Computed values

With r2SCAN, we obtain for HfO<sub>2</sub> in the polar orthorhombic Pca2_1 phase ((011) film at -3% biaxial strain, single domain, axis 1 the long one and 3 along the polarization as counted from fluorite) (remark: not checked against measurements) an elastic constant C44 of 93 GPa, an elastic constant C55 of 107 GPa and an elastic constant C66 of 154 GPa.

With PBEsol, we obtain for polar orthorhombic (Pca21) Hf0.5Zr0.5O2 ((001) film at +1% biaxial strain, one quasi-random Hf16Zr16O64 cell, single domain, axis 1 the long one and 3 along the polarization as counted from fluorite) (remark: not checked against measurements) an elastic constant C44 of 85 GPa, an elastic constant C55 of 82 GPa and an elastic constant C66 of 117 GPa.

With r²SCAN+rVV10, we obtain for polar orthorhombic (Pca21) ZrO<sub>2</sub> with Y on 6.25% of the cation sites and Nb on 6.25% of the cation sites ((001) film at -2% biaxial strain, one quasi-random Zr28Y2Nb2O64 cell, single domain, axis 1 the long one and 3 along the polarization as counted from fluorite) (remark: not checked against measurements) an elastic constant C44 of 88 GPa, an elastic constant C55 of 98 GPa and an elastic constant C66 of 142 GPa.

Calculations on Ce-doped polar orthorhombic ZrO<sub>2</sub> (Pca2₁) with Ce on 6.25% of cation sites ((001) film at +3% biaxial strain, one quasi-random Zr30Ce2O64 cell, single domain, axis 1 the long one and 3 along the polarization as counted from fluorite) with PBEsol (remark: not checked against measurements) yield an elastic constant C44 of 71 GPa, an elastic constant C55 of 43 GPa and an elastic constant C66 of 75 GPa.

Calculations on polar orthorhombic (Pca21) Hf<sub>0.5</sub>Zr<sub>0.5</sub>O<sub>2</sub> with La on 12.5% of the cation sites and W on 6.25% of the cation sites (stress-free, one quasi-random Hf13Zr13La4W2O64 cell, single domain, axis 1 the long one and 3 along the polarization as counted from fluorite) with r²SCAN+rVV10 (remark: not checked against measurements) yield an elastic constant C44 of 71 GPa, an elastic constant C55 of 60 GPa and an elastic constant C66 of 94 GPa.

Calculations on La-doped polar orthorhombic HfO<sub>2</sub> (Pca2₁) with La on 12.5% of cation sites and charge-compensating vacancies on 3.12% of O sites ((001) film at -2% biaxial strain, one quasi-random Hf28La4O62 cell, single domain, axis 1 the long one and 3 along the polarization as counted from fluorite) with r2SCAN (remark: not checked against measurements; the polar phase is strongly distorted) yield an elastic constant C44 of 78 GPa, an elastic constant C55 of 67 GPa and an elastic constant C66 of 95 GPa.

Calculations on polar orthorhombic (Pca21) Hf0.5Zr0.5O2 with Sc on 6.25% of the cation sites and compensating vacancies on 1.56% of the O sites ((111) film at -2% biaxial strain, one quasi-random Hf15Zr15Sc2O63 cell, single domain, axis 1 the long one and 3 along the polarization as counted from fluorite) with r2SCAN (remark: not checked against measurements) yield an elastic constant C44 of 87 GPa, an elastic constant C55 of 90 GPa and an elastic constant C66 of 126 GPa.

With r²SCAN+rVV10, we obtain for Gd-doped polar orthorhombic HfO<sub>2</sub> (Pca2₁) with Gd on 6.25% of cation sites and charge-compensating vacancies on 1.56% of O sites ((111) film at -2% biaxial strain, one quasi-random Hf30Gd2O63 cell, single domain, axis 1 the long one and 3 along the polarization as counted from fluorite) (remark: not checked against measurements) an elastic constant C44 of 94 GPa, an elastic constant C55 of 92 GPa and an elastic constant C66 of 132 GPa.

Calculations on Ti-doped polar orthorhombic ZrO<sub>2</sub> (Pca2₁) with Ti on 25% of cation sites (stress-free, one quasi-random Zr24Ti8O64 cell, single domain, axis 1 the long one and 3 along the polarization as counted from fluorite) with r²SCAN+rVV10 (remark: not checked against measurements) yield an elastic constant C44 of 72 GPa, an elastic constant C55 of 22 GPa and an elastic constant C66 of 84 GPa.

With LDA, we obtain for polar orthorhombic (Pca21) HfO<sub>2</sub> with Y on 6.25% of the cation sites and Nb on 6.25% of the cation sites (stress-free, one quasi-random Hf28Y2Nb2O64 cell, single domain, axis 1 the long one and 3 along the polarization as counted from fluorite) (remark: not checked against measurements) an elastic constant C44 of 93 GPa, an elastic constant C55 of 97 GPa and an elastic constant C66 of 139 GPa.

Calculations on Ba-doped polar orthorhombic Hf<sub>0.5</sub>Zr<sub>0.5</sub>O<sub>2</sub> (Pca2₁) with Ba on 3.12% of cation sites and charge-compensating vacancies on 1.56% of O sites ((111) film at -3% biaxial strain, one quasi-random Zr16Hf15BaO63 cell, single domain, axis 1 the long one and 3 along the polarization as counted from fluorite) with r²SCAN+rVV10 (remark: not checked against measurements) yield an elastic constant C44 of 93 GPa, an elastic constant C55 of 100 GPa and an elastic constant C66 of 130 GPa.

With r2SCAN, we obtain for polar Pca2₁ ZrO<sub>2</sub> with anion-site N at 3.12% and charge-compensating O vacancies at 1.56% of the O sites ((001) film at 0% biaxial strain, Zr32O61N2 cell, single domain, axis 1 the long one and 3 along the polarization as counted from fluorite) (remark: not checked against measurements) an elastic constant C44 of 81 GPa, an elastic constant C55 of 79 GPa and an elastic constant C66 of 112 GPa.